First-principles data

TaNb5(0 1 0) surface (Cmmm, no. 65), outermost layer 2 Nb, subsurface TaNb / r²SCAN / WF 3.6 eV
iron cobaltite(1 1 0) surface (Imma, no. 74), outermost layer half a plane of Co, subsurface CoFeO4 / r2SCAN+U / offset of the empty surface band minimum below the bulk CBM 0.12 eV / scalar surface stress ½ Tr f (positive if tensile) 1.3 N/m
Mg2SnSiAs4 (I-4), V on Sn's site / r2SCAN+rVV10 with HSE06 band edges / ZPL energy for electron capture by the 0 charge state 1.05 eV / E_rel (e⁻ capture at q = 0) 0.17 eV / mean phonon energy ħω for electron capture at q = 0 31 meV / lower-bound estimate of the Huang–Rhys parameter S for electron trapping in charge state 0 5.5 / classical activation energy for non-radiative electron capture by a centre of charge 0 1.13 eV / free-to-bound emission peak (radiative electron capture, initial q = 0) 0.88 eV
Y4C7 (P2_1/c, no. 14), C vacancy, 4e site (0.21, 0.12, 0.95) / r2SCAN with HSE06 band edges (remark: further charges may be stable) / charge-state transition level (3+/2+) referenced to the VBM 0.31 eV / charge-state transition level (3+/2+) under the CBM 0.87 eV